First-principles data

According to HSE, P substituting for Se (site 2 of 2) in Pb3S2Se (Cm) (1 in 6) has a computed widest DOS gap near the Fermi level E$_F$ of 0.690 eV and a computed HOMO-LUMO gap of 0.000 eV.

According to HSE, chalcopyrite CuBSe2 (I-42d) has a computed widest DOS gap near the Fermi level E$_F$ of 2.422 eV and a computed HOMO-LUMO gap of 2.422 eV.

According to optB88-vdW, KNa$_2$AsI$_6$ (#146) has a computed widest DOS gap near the Fermi level E$_F$ of 2.538 eV and a computed HOMO-LUMO gap of 2.538 eV.

At the HSE level, a neutral Te-on-Zn antisite (site 4 of 5) in CdZn5S4Te2 (P3m1) (36-atom cell) shows a computed widest DOS gap near the Fermi level E$_F$ of 1.102 eV and a computed HOMO-LUMO gap of 1.102 eV.

According to HSE, a neutral In antisite on the Ga site in In$_2$GaAlAs$_4$ (#156) (periodic cell with 32 atoms) has a computed widest DOS gap near the Fermi level E$_F$ of 0.888 eV and a computed HOMO-LUMO gap of 0.888 eV.

At the DD-r2SCANH level, a neutral H interstitial in Tl3OAt (P63/mmc) (30-atom cell) shows a computed widest DOS gap near the Fermi level E$_F$ of 1.510 eV, a computed HOMO-LUMO gap of 1.510 eV and a cell spin magnetic moment of 1 Bohr magnetons.

According to rev-vdW-DF2, a substitutional Se impurity at the Br site in BeBr$_2$ (#72) (25% Se substitution) has a computed widest DOS gap near the Fermi level E$_F$ of 3.439 eV and a computed HOMO-LUMO gap of 0.244 eV.

According to r²SCAN, neutral interstitial Ge in Sn$_3$GeO$_8$ (#8) (periodic cell with 36 atoms) (remark: doubtful: the moment doesn't fit the electron count, so bands are partly filled on this k-mesh) has a computed widest DOS gap near the Fermi level E$_F$ of 1.979 eV and a computed HOMO-LUMO gap of 0.000 eV.

At the HSE level, a neutral V interstitial in Ta2VO6 (P-31m) (27-atom cell) shows a computed widest DOS gap near the Fermi level E$_F$ of 0.771 eV, a computed HOMO-LUMO gap of 0.771 eV, a cell spin magnetic moment of 10 Bohr magnetons and a maximum site-projected spin moment of 2.542 Bohr magnetons.

At the HISS level, Cd$_5$HgSSe$_5$ (#146) shows a computed widest DOS gap near the Fermi level E$_F$ of 1.728 eV and a computed HOMO-LUMO gap of 1.728 eV.

According to HSE, a substitutional Al impurity at the Zn site in K$_2$ZnGe$_2$O$_6$ (#20) (1 of 4 replaced) has a computed widest DOS gap near the Fermi level E$_F$ of 4.542 eV and a computed HOMO-LUMO gap of 0.000 eV.

According to r2SCAN+SOC, Lu substituting for Sr in BaSr2S3 (Immm) (1 in 10) has a computed widest DOS gap near the Fermi level E$_F$ of 2.638 eV and a computed HOMO-LUMO gap of 0.000 eV.

According to N12, AgZn$_2$AlTe$_4$ (#121) has a computed widest DOS gap near the Fermi level E$_F$ of 1.145 eV and a computed HOMO-LUMO gap of 1.145 eV.

According to HSE, a substitutional Zn impurity at the Ga site (site 2 of 2) in InGaBAs$_3$ (#1) (1 of 4 replaced) has a computed widest DOS gap near the Fermi level E$_F$ of 0.331 eV and a computed HOMO-LUMO gap of 0.000 eV.

At the r2SCAN+D3(BJ) level, a neutral Cs vacancy defect in Cs$_2$RhF$_4$Cl$_2$ (#139) (periodic cell with 36 atoms) shows a computed widest DOS gap near the Fermi level E$_F$ of 1.404 eV and a computed HOMO-LUMO gap of 0.000 eV.

At the HSE level, a Se dopant on a Ni site in barium nickel oxide (BaNiO2) (Cmcm) (on 1 of 8 sublattice sites) shows a computed widest DOS gap near the Fermi level E$_F$ of 3.046 eV and a computed HOMO-LUMO gap of 3.046 eV.